Calculations on a Ga0.6Sr0.4O1.3/4H-SiC gate stack with dielectric-dependent PBE0 (remark: a learned potential made the glass) yield a calculated insulator band gap of 5.011 eV.

Calculations on the HfO2 (010) [Pbca]/AgTcO4 (001) [I4_1/a] interface with r2SCAN+rVV10 yield an interfacial work of separation of 1.76 J/m^2, a d_min (film–substrate) of 2.15 angstrom and an interfacial dipole of 0.54 eV.

Calculations on Pnma CaTiO3(010) on R-3m LiCoO2(10-14) with r2SCAN+rVV10 yield an interfacial work of separation of 2.41 J/m^2, a d_min (film–substrate) of 1.89 angstrom and an interfacial dipole of 0.18 eV.

Calculations on the Nb3Te (110) [Pm-3n]/Pt2Si (101) [I4/mmm] interface with r2SCAN+rVV10 yield an interfacial work of separation of 4.51 J/m^2, a d_min (film–substrate) of 2.59 angstrom and a contact potential of -1.37 eV.

With r2SCAN+rVV10, we obtain for the ScAlN2 (010) [Pmc2_1] [wurtzite (10-10)]/PrScO3 (001) [Pnma] interface an interfacial work of separation of 1.86 J/m^2, a d_min (film–substrate) of 2.15 angstrom and an interfacial dipole of 0.35 eV.

Calculations on the IrAs3 (100) [Im-3]/Cu2ZnGeTe4 (001) [I-4] interface with r2SCAN+rVV10 yield an interfacial work of separation of 1.23 J/m^2 and a d_min (film–substrate) of 2.43 angstrom.

With r2SCAN+rVV10, we obtain for the Ir2Si (100) [Pnma]/BaTe (100) [Fm-3m] interface (remark: this method failed a lab check: work of separation) an interfacial work of separation of 1.50 J/m^2.

Calculations on a film of Ni2Si on Si (110), with segregated In with r2SCAN with HSE06 band edges (remark: this method failed its lab check) yield a barrier height ΦBn of 0.40 eV and a barrier height ΦBp of 0.72 eV.

Calculations on the InGaO3 (11-20) [P6_3/mmc]/PdSe2 (001) [Pbca] interface with r2SCAN+rVV10 yield an interfacial work of separation of 0.58 J/m^2, a d_min (film–substrate) of 2.75 angstrom and an interfacial dipole of 0.45 eV.

Calculations on Fm-3m MgO(100) on P4/nmm PrSF(001) with r2SCAN+rVV10 yield an interfacial work of separation of 0.36 J/m^2, a d_min (film–substrate) of 3.06 angstrom and an interfacial dipole of -0.25 eV.

With HSE06 + spin-orbit coupling, we obtain for an Al0.5625Ga0.4375As0.9375Sb0.0625/GaAs heterostructure, (001) orientation, at the in-plane lattice constant of In0.875Al0.125P a barrier height for electrons going from the first layer to the second layer of -0.490 eV, a barrier height for holes going from the first layer to the second layer of -0.257 eV, a calculated band gap of the first layer of 1.579 eV and a calculated band gap of the second layer of 0.831 eV.

With r2SCAN with HSE06 band edges, we obtain for a film of TiFe2 on Ge (111) (remark: this method failed its lab check) a barrier height ΦBn of 0.26 eV and a barrier height ΦBp of 0.39 eV.

With r2SCAN+rVV10, we obtain for the TaN (100) [Fm-3m]/BaMg2Sb2 (10-11) [P-3m1] interface (remark: this method failed a lab check: work of separation) an interfacial work of separation of 0.91 J/m^2.

Calculations on interfacial phosphorus impurity on silicon lattice sites, ZrSi2(010) on Si(001) (1.69×10¹⁴/cm²) with HSE06 (remark: the contact is strongly strained; an idealized interface; the same calculation in r2SCAN failed its lab check) yield an energy of the substitutional solute deep inside the Si region, relative to the primary interface site of 0.71 eV, an E_rel (substitutional, Si atomic layer 3, main interface site = 0) of 0.42 eV, an energy on the substitutional site in the first atomic layer of Si relative to the main interface site of 0.03 eV, an energy on the Si site in the third ZrSi2 atomic layer relative to the main interface site of 0.00 eV and an energy at the Si site in bulk ZrSi2 relative to the main interface site of 0.00 eV.

Calculations on Mo (110) on MgWO4 (−111) (wolframite type) with r2SCAN+rVV10 with HSE06 band edges yield a barrier height ΦBn of 0.99 eV.

Calculations on Ti3AlC2 (0001) [P6_3/mmc] on top of HgCdTe2 (100) [P-4m2] [zincblende (110)] with r2SCAN+rVV10 with HSE06 band edges (remark: this method failed a lab check: a barrier's change between two metals on one substrate) yield a barrier height ΦBn of -0.51 eV and a barrier height ΦBp of 0.94 eV.

With r2SCAN+rVV10, we obtain for the Cu2SnTe3 (010) [Imm2]/GeS (100) [Pnma] interface (remark: this method failed a lab check: work of separation) an interfacial work of separation of 0.30 J/m^2.

Calculations on P-4m2 AlInP2(001) [zincblende (100)] on I-42d ZnSnP2(100), fit 3 with r2SCAN+rVV10 yield a closest approach of atoms across the junction of 2.34 angstrom.

With r2SCAN+rVV10, we obtain for the VRh3 (100) [Pm-3m]/Ni (100) [Fm-3m] interface an interfacial work of separation of 4.95 J/m^2, a d_min (film–substrate) of 2.33 angstrom and a contact potential of -0.12 eV.

Calculations on the HfRu (110) [Pm-3m]/CoB (210) [Pnma] interface with r2SCAN+rVV10 yield an interfacial work of separation of 4.40 J/m^2, a d_min (film–substrate) of 2.10 angstrom and a contact potential of -0.99 eV.

Calculations on the CdGeAs2 (110) [I-42d]/AlAs (110) [F-43m] heterojunction with r2SCAN+rVV10 (remark: not checked against measurements) yield a barrier height for holes going from the film to the substrate of 0.54 eV and a barrier height for electrons going from the substrate to the film of -1.01 eV.

Calculations on I41/amd TiO2(112) on Fm-3m SrTe(100) with r2SCAN+rVV10 yield an interfacial work of separation of 0.46 J/m^2, a d_min (film–substrate) of 2.39 angstrom and an interfacial dipole of 1.02 eV.

Calculations on the Pd (111) [Fm-3m]/TiTe2 (0001) [P-3m1] interface with r2SCAN+rVV10 yield an interfacial work of separation of 1.70 J/m^2, a d_min (film–substrate) of 2.54 angstrom and a contact potential of 0.29 eV.

Calculations on the GeSe (001) [Pnma]/AlNbO4 (20-1) [C2/m] heterojunction with r2SCAN+rVV10 with HSE06 band edges yield a barrier height for holes going from the film to the substrate of 2.60 eV and a barrier height for electrons going from the substrate to the film of -1.19 eV.